Computed values

With rVV10, we obtain for a sheet of LaFI2 (space group P63/mmc) (1 layer) a CBM depth below vacuum of 3.90 eV.